Compound & Space group & Case & Theory & Remark & Result \\
\hline
alpha-aluminum(III) oxide & R-3c & Pb incorporated on the Al sublattice & DD-RSH-CAM & this method missed its lab check & highest stable charge q 1 e; lowest stable defect charge state -1 e \\
monoclinic hafnium(IV) oxide & - & Ag in an interstitial position, total spin moment of 1 μB in the +2 charge state and 0 μB in the +1 charge state & HSE06 & such values missed their lab check & relaxation energy in charge state +2, from the equilibrium geometry of charge state +1 1.40 eV; relaxation energy in charge state +1, from the equilibrium geometry of charge state +2 1.49 eV \\
tungsten cobalt phosphide WCoP & Pnma & r2SCAN-optimized geometry with lattice parameters b < a < c & r2SCAN & - & specific Sharvin conductance, (111) plane 0.380 ×10¹⁵ S/m² \\
CHCHCH* → C2H2* + CH* step on the Si-terminated PtSi(011) surface, indexed with b < a < c & - & - & harmonic transition-state theory on rev-vdW-DF2 & this method missed its lab check on barriers; the surface itself rearranges & log₁₀ of the forward rate constant kf (s⁻¹) at 200 °C -12.7; log₁₀ of the forward rate constant kf (s⁻¹) at 300 °C -8.1; log₁₀ of the forward rate constant kf (s⁻¹) at 400 °C -4.9; lg(k_rev/s⁻¹) at 300 °C, site-normalised, unit coverages 3.0 \\
WOBr* → WBr* + O* on W(110) & - & - & harmonic transition-state theory on optB88-vdW//rev-vdW-DF2 & the same calculation in rev-vdW-DF2 missed its lab check on barriers; further bonds break past the saddle & log₁₀ of the forward rate constant kf (s⁻¹) at 200 °C 1.0; log₁₀ of the forward rate constant kf (s⁻¹) at 300 °C 3.0; log₁₀ of the forward rate constant kf (s⁻¹) at 400 °C 4.4; lg(k_rev/s⁻¹) at 300 °C, site-normalised, unit coverages 3.9 \\
gas-phase negative ion formation via e⁻ + HfF(OH)2 → Hf(OH)2 + F⁻ & - & - & CCSD(T)//ωB97X-D3(BJ) & not checked against measurements & Eth (thermochemical, 0 K) 3.22 eV \\
silanol-terminated SiO2 (α-cristobalite, (101) face) with 4.9 single ≡Si–OH sites per nm² & - & Zr atom (in C7H12NOZr; bonded to O, N and 5 C, and to O of the surface) of the adsorbed product of the step O-Zr(C5H5)(NMe2)2* + H2O → O-Zr(C5H5)(NMe2)(OH)* + HNMe2 (earlier: ZrCp(NMe2)3 binds at O-H and loses NMe2 as HNMe2), areal coverage of 0.61 per square nanometer & PBEsol ΔSCF on r2SCAN+rVV10 geometries & not checked against measurements; the product may have lower forms; less sure for a transition metal in a compound & core-level Zr 3d5/2 binding-energy shift (relative to Zr bonded to 3 N and 5 C in gaseous ZrCp(NMe2)3) 1.38 eV \\
bare silicon (001) wafer surface, 2×1 reconstructed & - & reaction Si4H10(g) → Si2H5* + Si2H5* (dissociative adsorption; the two halves go to facing atoms of two dimer rows) at whichever two nearby dimer atoms give the lowest path (bare Si and bare Si), surface cell area 2.36 nm² & RPBE//r2SCAN+rVV10 & not checked against measurements; a state with two lone dangling bonds may have a lower, spin-polarized form & energy change on going from the separated reactants to the product -1.08 eV \\